First-principles data

With LAK on r2SCAN geometries, we obtain for a Ga atom (bonded to 5 O at 1.86 to 2.07 Å) in a-InGaZnO4 (cooling rate 3 K/ps) (sample 4, generated by quenching, no defect introduced) (remark: such values missed their lab check; a learned potential made the glass) a quadrupole coupling C_Q of ⁷¹Ga of -18.4 MHz.